First-principles data

1. monoclinic BeCd2HgSe4 (Pm): GGA-PBE volume per atom 26.4 Å³/atom